Calculated properties

## non-crystalline In–Ga–Zn oxide with [In]:[Ga]:[Zn] = 4:1:1, In atom (with a share of the trapped electrons; neighbours O at 2.10, 2.14 and 2.15 Å; nearest metal Zn at 2.63 Å; 2.47 Å from the defect) at interstitial H (charge -1; as a hydroxyl; nearest metals Zn at 2.4 Å, In at 2.5 Å, Zn at 2.7 Å, In at 2.8 Å and In at 3.0 Å)
r2SCAN ΔSCF results
remark: not checked against measurements; a learned potential made the glass; it may ionize in a larger cell; metals trap two of the electrons, and in HSE06 such forms are almost never as stable as charge +1; without the cell's charged background, about 0.2 eV higher per unit of positive charge
core-level In 3d binding-energy shift (relative to its element's mean in the defect-free film): -0.62 eV

## ZrSi2 (Cmcm), Ti migration by the vacancy mechanism, on Zr's site, paired with a vacancy of Zr, axes c < a < b
optB86b-vdW on r2SCAN geometries results
remark: not checked against measurements; activation energies built on it missed their lab check
migration barrier (within the (010) plane): 4.98 eV
upper bound on the migration barrier (in all three dimensions): 5.84 eV
top of the highest hop in which the guest moves (above the lowest guest-vacancy pair): 4.98 eV

## RhAl (Pm-3m), in tension along [110], other stresses relaxed
r²SCAN results
remark: not checked against measurements; in r2SCAN an instability sets in before the peak
engineering tensile strain at the peak stress: 25 %

## wurtzite AlN, Mg replacing Al neighboring Be replacing Al (Mg_Al–Be_Al), charge 0, spin 1, about C1 symmetry, nucleus: Mg with 4 N at 1.99 to 2.21 Å, part of the defect, 3.8 Å from the atom with the most spin
r2SCAN on HSE06 geometries results
remark: the isotropic part lacks core polarization
isotropic ²⁵Mg hyperfine coupling a: 2.41 MHz
axial ²⁵Mg hyperfine coupling b (A∥ = a + 2b): -1.08 MHz

## SiO2 glass of ordinary density modelled by the bond-switching method, reaction Si-O + HBr → Si-Br + H-O of one molecule with one Si-O bond, at one 1.64 Å bond picked for a low transition state, with the attacked Si bonded to 4 O, and the leaving O to 2 Si at an angle of 113° to the bond
r2SCAN+rVV10 results
remark: not checked against measurements; the glass is a bond-switching model
energy of the molecule beside the bond before it reacts (relative to the free gas and the empty glass): -0.26 eV

## the reaction AlH(N(CH3)2)* → Al(N(CH3)2)* + H* on Al-terminated Ni2Al3(10-11)
rev-vdW-DF2 results
remark: this method puts whole depositions too far uphill
reaction energy (each species adsorbed separately): 0.09 eV

## non-crystalline In–Ga–Zn oxide with [In]:[Ga]:[Zn] = 1:4:1, H atom (neighbours Ga at 1.67 Å (which has 3 O), Ga at 1.71 Å (4 O); nearest O at 2.59 and 2.73 Å) at an O vacancy holding one H (charge +1; as H on metal; the missing O was bonded to 3 Ga; nearest metals Ga at 1.7 Å, Ga at 1.9 Å, Ga at 2.4 Å, Ga at 3.6 Å and Ga at 3.8 Å)
r²SCAN results
remark: such values missed their lab check, which had only other elements; a learned potential made the glass
quadrupole coupling C_Q of ²H: 0.079 MHz
field-gradient asymmetry η: 0.23

## dissociation of adsorbed AlCl3 into adsorbed AlCl2 and Cl on AlCl-precovered Ir(111) (4.8 AlCl per nm²), 1.03 nm² cell
harmonic transition-state theory on RPBE//rev-vdW-DF2 results
remark: an adsorbed state may be short-lived
log10 of the forward rate constant in s⁻¹ (200 °C): 8.7
log10 of the forward rate constant in s⁻¹ (300 °C): 9.4
log10 of the forward rate constant in s⁻¹ (400 °C): 9.9